With r2SCAN meta-GGA, we obtain for TiIr6Rh (space group Fm-3m) an E_form of -0.4 eV per atom.
Calculations on LaScNi₂Sn₂ (space group P3̄m1, No. 164) with SOGGA yield an E_form of -0.7 eV per atom.
Calculations on HfZrN₂O (space group I4mm, No. 107) with SCAN+rVV10 yield an E_form of -2.5 eV per atom.
Calculations on InGeSbSe4 (space group R3m) with HSE06 hybrid DFT (remark: doubtful: it includes the strain energy of another functional's geometry) yield an E_form of -0.3 eV per atom.
Calculations on SrFeIrP₂ (space group I4̄m2, No. 119) with r2SCAN meta-GGA yield an E_form of -0.8 eV per atom.
Calculations on CsNa2Bi (space group Pmmn) with r2SCAN+rVV10 (remark: doubtful: it includes the strain energy of another functional's geometry) yield an E_form of -0.5 eV per atom.
With BEEF-vdW, we obtain for BaMg3O4 (space group Cmmm) an E_form of -2.4 eV per atom.
With PET-OMAD-S (machine-learned potential), we obtain for Ca₂Zn₄Al₃Ga (space group C222, No. 21) an E_form of -0.3 eV per atom.
Calculations on Ca₃Hf₂ZrO₉ (space group Cmmm, No. 65) with rVV10 (remark: doubtful: it includes the strain energy of another functional's geometry) yield an E_form of -3.4 eV per atom.
Calculations on CdPbSSe (space group R3m, No. 160) with MACE-MPA-0 (machine-learned potential) yield an E_form of -0.5 eV per atom.
Calculations on Ti2WSi6 (space group C222) with SCAN+rVV10 yield an E_form of -0.5 eV per atom.
With SevenNet-0 (machine-learned potential), we obtain for Ba₃In₂O₅Se (space group P4/mmm, No. 123) an E_form of -2.1 eV per atom.
With TM, we obtain for NaAl₂BiO₆ (space group R3, No. 146) an E_form of -2.1 eV per atom.
Calculations on BiAsSeTe2 (space group P2/m) with r2SCAN+rVV10 yield an E_form of -0.2 eV per atom.
With N12, we obtain for Zr2SSeTe2 (space group Imm2) an E_form of -0.9 eV per atom.
With r2SCAN meta-GGA, we obtain for V₂Al₃ (space group C2/m, No. 12) an E_form of -0.3 eV per atom.